## tetragonal ZrCuGa2 [P4/mmm], (110) slab
r²SCAN results
surface energy σ: 1.75 J/m²

## trigonal Ba6PtTi5O18 [P3m1], neutral vacant O site, O-rich
r²SCAN results
formation energy E_f: 2.28 eV

## rhombohedral Y2PtSe [R-3m]
optB86b-vdW results
atomic volume: 24.2 A^3/atom

## Nb15CdB16 [Cmm2], dilute Cd solute
r²SCAN results
dopant solution energy: 3.31 eV
dopant solution energy at the solubility limit: 3.31 eV
dopant relaxation volume: 2.5 Å3
binding energy of the impurity-vacancy pair: 0.86 eV

## Sc8As4Se3 [C2/m], (001) surface
r2SCAN+rVV10 results
surface energy σ: 0.81 J/m²

## Bi3TeSe3 [P21/m]
HSE06 with spin-orbit coupling results
Eg(HSE06) − Eg(HSE06+SOC): 0.00 eV

## trigonal Na6Sr18InRu5O36 [P-3]
HSE06 results
calculated bandgap energy: 0.00 eV

## monoclinic Ag2CdGeTe3Se [Cm]
HSE06 results
calculated bandgap energy: 0.56 eV

## triclinic Lu17PdAl6O36 [P1]
r²SCAN results
elastic shear modulus: 77 GPa
E-modulus: 202 GPa

## orthorhombic BaMnF4 [Cmc21], neutral vacant Mn site, Mn-rich
r2SCAN+U results
formation energy E_f: 4.62 eV

## monoclinic Zn16SnSi16Sb31 [C2]
HSEsol results
atomic volume: 26.8 A^3/atom

## hexagonal SrRh3Zn2 [P6/mmm], neutral vacant Zn site, Zn-rich
r²SCAN results
formation energy E_f: 2.29 eV

## rhombohedral LaSc2Cu9 [R-3m]
r²SCAN results
crystallographic density Dx: 7.33 g/cm3
energy above the convex hull of competing phases: 26 meV/atom
atomisation energy per atom: 4.10 eV/atom
density of states at the Fermi level: 0.56 per eV per atom

## monoclinic BaAuO2 [C2/m]
r²SCAN results
elastic shear modulus: 26 GPa
E-modulus: 71 GPa

## InAlSe3 [P61]
HSE06 results
calculated smallest valence-to-conduction band separation at the same k-point: 2.72 eV
calculated electronic band gap Eg with SOC included: 2.58 eV

## Ba3Fe2O6 [P21/c]
r²SCAN results
elastic shear modulus: 20 GPa
E-modulus: 54 GPa

## orthorhombic La3GaO6 [Cmc21], (110) slab
RPBE results
RPBE ΔE_ads(*H): 0.87 eV

## cubic double perovskite Sr2AlTaO6, (100) slab
HSE06, as a correction to r2SCAN results
remark: from the mean of two faces 2.2 eV apart; about 0.6 eV more on a face of like energy
electron affinity χ calculated with HSE06: 0.64 eV
ionisation energy (IE) of the most stable crystal face calculated with HSE06: 5.91 eV

## trigonal In2TeO6 [P321]
G0W0 from r2SCAN (with r2SCAN's spin-orbit coupling added) results
smallest direct bandgap in single-shot GW (G₀W₀) with spin–orbit effects: 3.61 eV
calculated energy difference between the lowest direct and fundamental quasiparticle gaps (G₀W₀ including spin–orbit coupling): 0.00 eV

## orthorhombic GaOF [Pnma]
r²SCAN results
bulk modulus B: 130 GPa

## CaSnGeO5 [P-1]
r²SCAN results
atomic volume: 12.8 A^3/atom

## PbMg7Cd4Zn4S16 [I-4], no spin
r2SCANh results
atomic volume: 23.1 A^3/atom

## cubic Hf3V3N [Fd-3m]
r2SCAN+rVV10 results
maximum atomic magnetic moment μ_max: 1.07 μB
magnetisation μ0M: 0.00 T
Fermi-level spin polarization magnitude: 38 %

## Ba2ZnGe2O7 [P-421m]
r2SCAN+rVV10 results
bulk modulus B: 86 GPa

## monoclinic YZr5N6 [C2/m]
r²SCAN results
remark: 100% if the elements aren't told apart
Wulff area fraction of the main facet family: 67 %

## MnCu8 [I4/mmm]
r2SCAN+rVV10 results
magnetic moment: 0.00 μB per atom

## tetragonal YRuIn5 [P4/mmm]
r²SCAN results
crystallographic density Dx: 7.92 g/cm3
energy above the convex hull of competing phases: 1 meV/atom
atomisation energy per atom: 3.60 eV/atom
density of states at the Fermi level: 0.38 per eV per atom

## TiWB [C2/m]
r²SCAN results
magnetic moment: 0.00 μB per atom

## tetragonal ZnGa2S4 [P-42m]
r2SCAN+U, scaled to measurement results
Eem(Mn²⁺) from r²SCAN+U: 2.03 eV

## orthorhombic ordered Hf0.5Zr0.5Ge2 [Amm2]
r²SCAN results
magnetic moment: 0.00 μB per atom

## monoclinic Ge5Te6 [C2/m]
r²SCAN results
formation energy per atom: 0.01 eV/atom

## orthorhombic Sm3GaO6 [Cmc21]
a search for hops corrected in HSE06 (with a learned potential, which alone relaxed some or all structures) results
copper interstitial migration energy along the most favorable pathway (HSE06): 0.554 eV